Simulation summary

With optB86b-vdW, we obtain for NbSeTe [P3m1] (+1.5% biaxial strain in the (0001) plane) (remark: doubtful) a density of states within about 0.4 eV of the Fermi level of 0.757 states/eV per atom.
With PBE, we obtain for skutterudite LaOs4Sb12 a density of states within about 0.4 eV of the Fermi level of 0.323 states/eV per atom.
With PBEsol, we obtain for hexagonal SeMoO6 [P6/mmm, #191] (remark: doubtful) a density of states within about 0.4 eV of the Fermi level of 0.227 states/eV per atom.
With LDA, we obtain for orthorhombic PbRu3O8 [Cmmm, #65] (-0.5% (001) biaxial strain) a density of states within about 0.4 eV of the Fermi level of 0.559 states/eV per atom, an energy relative to the unstrained cell of 0.675 meV/atom and a mean in-plane stress, positive in tension of -1.463 GPa.
With PBE, we obtain for orthorhombic CdZn11 [Pmm2, #25] (+0.5% (100) biaxial strain) (remark: doubtful) a density of states within about 0.4 eV of the Fermi level of 0.258 states/eV per atom.
With SCAN, we obtain for orthorhombic Ge15C [Amm2, #38] a density of states within about 0.4 eV of the Fermi level of 0.075 states/eV per atom.
With r2SCAN, we obtain for B13C2 [R-3m] a density of states within about 0.4 eV of the Fermi level of 0.197 states/eV per atom.
Calculations on NbSSe [P-6m2] (+1.5% uniaxial strain along [0001]) with PBE+D3(BJ) (remark: doubtful) yield a density of states within about 0.4 eV of the Fermi level of 0.694 states/eV per atom.